Calculated properties

1. amorphous SiO2 with 4.1 OH per 100 Å² of surface, (benzene)(1,3-cyclohexadiene)ruthenium adsorbed on a full inhibitor layer of bis(dimethylamino)dimethylsilane (bound by SiMe2(NMe2)2 + H* → SiC4H12N* + C2H7N; 2.1 per nm²), 1.45 nm² supercell, gas pressure 10 Pa: transition-state theory on r2SCAN+rVV10 (remark: not checked against measurements; one patch of a glass that a learned potential made; the slab has a lower form; with estimated vibrations) base-10 logarithm of the equilibrium fractional coverage of the intact adsorbate at 250 °C, without reactions -7.5